| formula | space group | case | method | result |
|---|---|---|---|---|
| PbHgS2 | P-3m1 | - | DFT (PBEsol) | formation energy -0.2 eV/atom |
| CdSnZn2Te4 | I-4 | - | PET-OMat-S (machine-learned potential) | formation energy -0.3 eV/atom |
| RbBrF2 | P63/mmc | - | revTPSS | formation energy -1.8 eV/atom |
| Na2NiZnO4 | P2/m | [100] axis strained uniaxially by -2.4% | r2SCAN meta-GGA | cell volume per atom 10 A^3/atom |